First-principles data

BaSrTa₂O₇ (barium strontium tantalum oxide) (Immm), (001) surface plane, Ba-terminated, with 2 O beneath, from the bulk band edges; r²SCAN; VBM depth below vacuum: 4.4 eV
Bi2O2(SeO4) (Ccce), (111) surface, ending in O over 2 Bi, from the bulk band edges; r²SCAN; VBM depth below vacuum: 6.4 eV
(011)-oriented ZrNF surface (P2₁/c), F-terminated, with ZrN₂ beneath, from the bulk band edges; HSE06; VBM depth below vacuum: 5.6 eV
(101)-oriented NdPS surface (Pnma), Nd-terminated, with Nd and S beneath, from the bulk band edges; HSE06 (remark: 4f levels left out); VBM depth below vacuum: 4.1 eV
(0001)-oriented Gd₂(C₃H₂O₆)₃·6H₂O surface (R32), Gd-terminated, with 3 O beneath, from the bulk band edges; HSE06; VBM depth below vacuum: 8.0 eV
(001)-oriented Cu₄CdZnSn₂S₈ surface (P4̄2m), terminated by a half layer of Cu, with 2 S and CdSn beneath, from the bulk band edges; r²SCAN; VBM depth below vacuum: 4.9 eV
(010)-oriented C₆H₃B₃F₉K₃ surface (P1̄), F-terminated, with KHF beneath, from the bulk band edges; HSE06; VBM depth below vacuum: 6.9 eV
(011)-oriented Na₂TeO₃ surface (P2₁/c), O-terminated, with Te beneath, from the bulk band edges; r²SCAN; VBM depth below vacuum: 5.4 eV
MgTi2(PO4)3 (R-3c), (11-26) surface, ending in O over O and 4 O, from the bulk band edges; HSE06; VBM depth below vacuum: 5.2 eV
(112̄1)-oriented LiEu₄(CN₂)₃I₃ surface (P6₃/mmc), N-terminated, with C (out of LiC₃) and N beneath, from the bulk band edges; r²SCAN; VBM depth below vacuum: 2.9 eV
(100)-oriented CaFe2O4-type CaGa₂O₄ surface, Ca-terminated, with O beneath, from the bulk band edges; r²SCAN; VBM depth below vacuum: 5.3 eV
(111̄)-oriented Fe₂O(SO₄)₂ surface (C2/m), terminated by O (out of OS), with O, S (out of OS) and O beneath, from the bulk band edges; r²SCAN+U; VBM depth below vacuum: 9.6 eV